PBEsol on r2SCAN geometries run on NiSi [Pnma], lanthanum diffusion by exchange with a vacancy, Si-substitutional, in a pair with V_Si, axes chosen so that c > a > b, rich limits at Δμi = 0 or zero vacancy formation energy, whichever is reached first, without other compounds (remark: the same calculation in r2SCAN missed its lab check; may not be converged with the cell's size; an upper bound; diffusion in real samples may be far faster) finished: diffusion activation energy at the equilibrium vacancy concentration under Ni-rich conditions = 0.48 eV, diffusion activation energy at the equilibrium vacancy concentration under Si-rich conditions = 1.66 eV
r2SCAN+rVV10 run on otherwise clean Si(001)-2×1, band of the Si-Cl stretch of Cl bonded to Si (one mode per cell) at the reacting site before the step Cl* + H* → HCl(g) (at the two atoms of one dimer (Si-Cl and Si-H)), 2.4 nm² cell finished: harmonic frequency ω = 522 cm-1, harmonic vibrational frequency upon H-to-D isotopic substitution = 534 cm-1
r2SCAN+rVV10//rev-vdW-DF2 run on step HCOOH* → HCOO* + H* on hfac-precovered Ir(211) (1.6 hfac/nm²), 1.82 nm² cell, hfac: hexafluoroacetylacetonate (remark: the same calculation in rev-vdW-DF2 missed its lab check on clean surfaces' barriers; the clean surface's cell may differ in width) finished: transition-state destabilisation relative to the clean surface, both energies referenced to the gas (positive = less stable) = -0.21 eV
PBEsol on r2SCAN geometries run on NbSi2 [P6222], Mn migration by the interstitial mechanism finished: m_Mn at the TS = 0 μB
HSE06 run on AlN, defect pair of carbon at the nitrogen position and magnesium at the aluminum position (C_N–Mg_Al), charge -1, spin 1/2, about C3v symmetry, nucleus: N with 3 Al at 1.84 to 1.86 Å and 1 Mg at 2.01 Å, 3.34 Å from the atom with the most spin, mean of 3 alike finished: p-orbital spin population in the atom's PAW sphere = 0.016 electrons
r2SCAN+rVV10 run on OH/NH-terminated β-Si3N4(0001) (6.0 OH/nm², 6.0 NH/nm²), etch step (*N)SiF3 + HF(g) → *NH + SiF4(g) (HF breaking the last Si-N back bond, with a neighbouring group of the surface as the proton's relay; once the site has reacted with 2 HF), simulation box with 1.50 nm² in-plane area (remark: the surface is metastable, as it has a lower form) finished: change in supercell dipole along the outward surface normal, from the pre-reaction surface to the post-reaction surface free of gaseous products = 0.48 e Å
PBEsol on HSE06 geometries run on rutile GeO2 [P42/mnm], Al on Ge's site next to Ga on Ge's site, charge 0, spin 1, about Cs symmetry, nucleus: Al with 6 O at 1.84 to 2.00 Å, part of the defect, 2.0 Å from the atom with the most spin (remark: not a gapped ground state in this method) finished: ²⁷Al nuclear quadrupole coupling constant (NQCC) = -4.04 MHz, net spin within the atom's Voronoi cell = -0.005 electrons
HSE06 run on m-HfO2, defect pair of tantalum at the hafnium position and zirconium at the hafnium position (Ta_Hf–Zr_Hf), charge 0, spin 1/2, about C1 symmetry, nucleus: Zr with 7 O at 2.04 to 2.28 Å, part of the defect, 3.4 Å from the atom with the most spin (remark: hardly checked against measurements for such a metal; the isotropic part lacks core polarization) finished: ⁹¹Zr dipolar hyperfine term T (A∥ = a_iso + 2T) = 0.49 MHz
LAK ΔSCF on r2SCAN geometries run on Ga2O3 in the amorphous phase, O atom (neighbours Ga at 1.88 Å (which has 5 O), Ga at 1.89 Å (4 O), Ga at 1.95 Å (4 O); 2.91 Å from the defect) at an O vacancy (charge 0; the missing O was bonded to 3 Ga; nearest metals Ga at 2.1 Å, Ga at 2.1 Å, Ga at 2.3 Å, Ga at 3.0 Å and Ga at 3.2 Å) (remark: not checked against measurements; a learned potential made the glass) finished: core-electron binding energy shift ΔCEBE of O 1s from the O mean in the defect-free film = 0.54 eV
LAK on r2SCAN geometries run on amorphous mixed oxide of indium, gallium and zinc in the atomic proportions 1:3:6, Ga atom (bonded to 4 O at 1.83 to 1.87 Å), sample 5, generated by quenching, no defect introduced (remark: such values missed their lab check; a learned potential made the glass) finished: gallium-71 quadrupolar coupling C_Q = -12.8 MHz
transition-state theory on ωB97M-V//r2SCAN+rVV10 run on β-ZrF4(-111), ligand transfer F* + SnCl4 → Cl* + SnFCl3, which hands Cl to a top Zr atom (originally bonded to 6 F), 1.80 nm² cell (remark: r2SCAN+rVV10 missed its lab check on barriers; a lower path may exist; the products lie above the transition state; the saddle may be that of another motion) finished: log10 of the reaction rate per free site (s⁻¹) from the gas at 1 Torr and 150 °C = -1.6, log10 of the reaction rate per free site (s⁻¹) from the gas at 1 Torr and 250 °C = -1.3, log10 of the reaction rate per free site (s⁻¹) from the gas at 1 Torr and 350 °C = -1.0, log10 of the unimolecular rate constant in s⁻¹ at 150 °C, adsorbed state to transition state = 3.6, log10 of the unimolecular rate constant in s⁻¹ at 250 °C, adsorbed state to transition state = 5.1, log10 of the unimolecular rate constant in s⁻¹ at 350 °C, adsorbed state to transition state = 6.1
PBEsol run on hydroxylated α-Al2O3(0001) (15.3 bridging OH/nm²), band of the O-H stretch of hydrogen-bonded OH bonded to two Al (2 modes per cell) at the reacting site before the step O-H* + (O)2HfCl2* → (O)3HfCl* + HCl (earlier: HfCl4 binds at O-H and loses Cl as HCl, then the grafted group loses Cl as HCl to another O-H), computational cell 1.4 nm² in area finished: mean bond distance of the stretching bonds = 0.986 Å
harmonic transition-state theory on r2SCAN+rVV10//rev-vdW-DF2 run on bond scission of adsorbed CH2CHO that gives CH2CO* and H* on platinum (111) (remark: the same calculation in rev-vdW-DF2 missed its lab check on barriers) finished: base-10 logarithm of the forward reaction rate constant in s⁻¹ at 200 °C = 10.8, base-10 logarithm of the forward reaction rate constant in s⁻¹ at 300 °C = 11.2, base-10 logarithm of the forward reaction rate constant in s⁻¹ at 400 °C = 11.5, log10 of the reverse rate constant in s⁻¹ at 300 °C, per site at unit coverages = 3.6
HISS run on near-interface V_O–N complex for HfO2/SiO2 on Si(001), located 0.1 Å into the amorphous SiO2 film from interface 1, the upper (001) silicon surface (remark: one site in one model; shallow levels aren't counted) finished: equilibrium charge state at EF = E_VBM of Si = 1 e, equilibrium charge state at EF = EC in Si = -1 e
HSE06 run on alpha-quartz O2Si, defect pair of germanium at the silicon position and tin at the silicon position (Ge_Si–Sn_Si), M_tot = 0 μ_B at q = 0, M_tot = 1 μ_B at q = -1 (remark: the same atoms are lower as another defect; one vibration describes it poorly; such barriers missed their lab check, and real ones can be far lower) finished: classical thermal barrier for electron capture from the 1D configuration-coordinate model, starting charge state 0 = 0.03 eV, Marcus activation energy for electron capture by the defect in charge state 0 = 0.00 eV
LC-ωPBE-D3(BJ)/SMD//B3LYP-D4 run on aqueous cleavage of the Si-H bond in Si(SiH3)F2-H (Si cluster model) by HF with H3O⁺, 3 additional explicit water molecules, 1 M preassociated etchant, associative pathway (remark: this method missed its lab check) finished: overall free-energy barrier ΔG‡ (25 °C, largest climb from the reactants or any earlier minimum) = 73.4 kJ mol⁻¹, lg(k/s⁻¹) per bond from Eyring theory at 25 °C and c(preassociated etchant) = 1 mol/L = -0.1
r2SCAN+rVV10 run on layered hexagonal (held flat) AlN with Y on 16.7% of the cation sites, with the dopants filling whole columns along c, stress-free, Al40Y8N48 cell finished: Al effective coordination number = 4.0, average bond length of Al = 1.944 Å, Y effective coordination number = 4.9, average bond length of Y = 2.216 Å, N effective coordination number = 3.9, average bond length of N = 1.972 Å
RPBE//rev-vdW-DF2 run on MoI/Mo3Si(110) (Si-terminated, Si precoverage 11.8 nm⁻²), slab area 1.35 × 10⁻¹⁴ cm² per cell (remark: the same calculation in rev-vdW-DF2 missed its lab check on clean surfaces; the surface itself rearranges) finished: formation energy referenced to solid Mo and gas-phase HI and H2 = -1.18 eV, change in adsorbate binding energy from the clean surface (positive = weakened, negative = strengthened) = -0.39 eV
r2SCAN run on BN [F-43m], interstitial H next to interstitial H, charge 0, C3v symmetry, local vibrational mode: the 3rd highest of 3, a bend or wag of H across its bond to B, 2-fold degenerate finished: mode KE fraction carried by the defect H closest to B = 0.94
B3LYP-D4/C-PCM run on the second transition state in the aqueous cleavage of the Si-Si bond of SiH2-Si on an edge of a ten-atom cage cut from silicon and capped with H, as on a (100) face (a cluster model of silicon) by water (helped by NH3), 3 further explicit waters, etchant at 1 mol/L, direct path with no adduct; at this point: H transfer finished: internuclear distance of the scissile Si–Si bond to the leaving group = 4.189 Å, imaginary frequency magnitude = 1268 cm-1
r2SCAN run on CW [P-6m2], argon interstitial migration, kick-out configuration with Ar in place of C at the energy minimum, taken at the highest saddle for 3D migration, with 5 W and 4 C around Ar and host C away from the lattice positions finished: ħω of Ar (softer of two modes perpendicular to the path, fixed host) = 56 meV, vibrational quantum of Ar for the higher of two modes orthogonal to the reaction coordinate (rigid host) = 74 meV
TASK on r2SCAN geometries run on anatase TiO2 (I41/amd) with Sb on 6.25% of the Ti sites (1.8×10²¹ cm⁻³), periodic array of neutral dopants, at the undoped r2SCAN lattice, no spin-orbit coupling (remark: the same calculation in HSE06 missed its lab check) finished: optical effective mass along the c axis (undoped host, rigid bands, same electron concentration) = 13.3 m_0, optical effective mass perpendicular to the c axis (undoped host, rigid bands, same electron concentration) = 0.774 m_0
r2SCAN + T-matrix and Boltzmann transport run on cubic BAs [F-43m], interstitial Cl, charge +1, no free-carrier scattering, 1e20 defects/cm³, 300 K, relaxation-time approximation (remark: this method missed its lab check on dopants that give free carriers; rough, as an atom is too loosely held to be harmonic) finished: frequency at which the cumulative κL reaches 50% of its total = 3.1 THz, cutoff phonon mean free path for 50% accumulation of κ_lat = 290 nm
rev-vdW-DF2 run on the reaction CH4* → CH3* + H* on Al-terminated Al3Ta(110) precovered with 8.6 CH3 per nm², 1.4 nm² cell (remark: this method missed its lab check on clean surfaces' barriers; the layer has a lower arrangement that the search missed; the layer rearranges into a higher form than its reference, and a lower one may exist) finished: transition-state energy relative to the adsorbed reactant = 2.46 eV, apparent activation energy relative to the gas-phase reactant = 2.32 eV, transition-state destabilisation relative to the clean surface, both energies referenced to the gas (positive = less stable) = 0.78 eV
r2SCAN+rVV10 run on unsupported 6-cation-layer (100) slab cleaved from ferroelectric o-ZrO2 (Pca21), P ∥ c, bare 1×2 slab cell, 2 Lu-for-Zr substitution(s) and 1 O vacancy per 51 Å², dopants mid-film (remark: not checked against measurements; the doped film is only metastable; includes a rearrangement of a face) finished: E_sol(Lu), bixbyite Lu2O3 consumed, monoclinic ZrO2 released = 0.581 eV per Lu, size of the change in the vacuum-level discontinuity caused by doping = 0.29 eV
r2SCAN run on amorphous mixed oxide of indium, gallium and zinc in the atomic proportions 3:1:1, In atom (bonded to 6 O; 3.33 Å from the defect) at interstitial H (charge +1; as a hydroxyl; nearest metals In at 2.4 Å, Zn at 2.6 Å, In at 2.6 Å, In at 2.9 Å and Ga at 3.0 Å) (remark: not checked against measurements; a learned potential made the glass; without the cell's charged background, about 0.2 eV higher per unit of positive charge; with the core hole its sign may differ) finished: initial-state indium 1s core-electron binding energy minus its mean value in the film without defects = -0.03 eV, In 1s binding energy shift in the initial-state approximation, relative to the same atom without the defect = 0.03 eV
r2SCAN-D4/SMD//B3LYP-D4 run on H3O⁺-assisted hydrolysis of Al(OH)2(H2O)–NHAl(OH)2(H2O) (a cluster mimicking AlN) at the Al–N bond in water, 3 additional explicit water molecules, 1 M etchant, hydrolysis (remark: this method missed its lab check; includes the metal's uptake of water; the metal may hold too few waters; forms with a further bridge, which can be much lower, were left out) finished: Gibbs free energy change from the separated reactants to the product complex at 25 °C = -98.6 kJ mol⁻¹
HSEsol run on MgO, defect pair of gallium at the magnesium position and a vacancy on the magnesium sublattice (Ga_Mg–V_Mg), lowest-energy configuration for each charge state (remark: not checked against measurements) finished: V_rel (q = 0) = -0.5 Å3
HSE06 run on Ge, defect pair of substitutional gallium and substitutional nitrogen (Ga_Ge–N_Ge), at the measured lattice, charge -1, spin 1/2, about C3v symmetry, nucleus: Ge with 4 Ge at 2.45 to 2.46 Å, 8.27 Å from the atom with the most spin, mean of 6 alike (remark: the cell is far too small for this state; sensitive to the k-mesh) finished: net spin within the atom's Voronoi cell = 0.008 electrons, s-orbital spin population in the atom's PAW sphere = 0.003 electrons, p-orbital spin population in the atom's PAW sphere = 0.001 electrons
ωB97X-D3(BJ) run on reactant complex of the gas-phase abstraction Rh(MeCp)(chd) + F → Rh(cyclo[CH2CHCHCHCHCH])(MeCp) + HF, doublet; chd: 1,3-cyclohexadiene finished: C–H distance (bond broken in the reaction) = 1.10 Å, Mayer bond order for the carbon–hydrogen bond that undergoes cleavage in the reaction = 0.91, r(F–H) for the bond made in the reaction = 2.17 Å, Mayer bond index of the F-H bond that the reaction creates = 0.00
HSE06 run on ordered In0.25Al0.75P [P-43m], ruthenium interstitial defect (Ru_i), alloy with ordered site occupancies (remark: a lower state may be missing; this method missed its lab check on levels) finished: emission linewidth at 300 K for hole capture by the 0 charge state = 0.29 eV
r2SCAN+rVV10 run on polar orthorhombic (Pca21) Hf0.5Zr0.5O2 with Si on 3.12% of the cation sites and uncompensated vacancies on 3.12% of the O sites, stress-free, one quasi-random Zr16Hf15SiO62 cell, uniform polarization reversal with oxygen crossing the cation planes, through Pbcm (remark: not checked against measurements) finished: polarization reversal barrier = 140.3 meV per formula unit, energy of the polarization-reversed state with respect to the starting state, for a fixed dopant arrangement = 30.8 meV per formula unit, spontaneous polarization Ps (half the switched charge along c) = 68.6 μC/cm2